Simulation summary

Compound; Symmetry; System; Method; me* [m_0]
cubic BAs; F-43m; +4.5% uniaxial strain along [111], other dimensions held; SCAN; 0.32